[HSE06 on r²SCAN geometries] amorphous In-Ga-Zn-O (In:Ga:Zn = 2:2:1), In atom (bonded to 5 O; to 4 O without the defect; 3.22 Å from the defect) at interstitial H (charge +1; as a hydroxyl; nearest metals Ga at 2.4 Å, In at 2.5 Å, Ga at 2.7 Å, Ga at 2.8 Å and In at 3.2 Å) (remark: such values missed their lab check, which had only other elements; a learned potential made the glass): quadrupole coupling C_Q of ¹¹⁵In = -304 MHz
[r²SCAN+rVV10] (benzene)(1,3-cyclohexadiene)ruthenium adsorbed on Si(100)-(2×1), with one Cl on each dimer atom, coverage 0.85 per nm², intact (remark: not checked against measurements; the gap nearly closes, so it's sensitive to the cell and method): adsorption energy (negative if bound) = -0.60 eV
[ωB97M-V//ωB97X-D3(BJ)] gas-phase dissociative ionization e⁻ + SiMe3(SH) → SiMe3 + SH⁺ + 2 e⁻ (remark: not checked against measurements): thermochemical threshold energy at 0 K = 14.50 eV
[DFT-PBEsol] Mo (Im3̄m), O interstitial at a ⟨100⟩ edge dislocation, ⟨100⟩(011) slip system, dislocation line along ⟨011⟩, one defect every 8.9 Å along the dislocation (remark: the same calculation in r2SCAN missed its lab check in other metals): binding energy to the dislocation (positive if they attract) = 3.30 eV